We ran SOGGA11 on U2NiCdSn2 (P-6m2) (remark: doubtful) and found that its volume is 21.6 Å³/atom.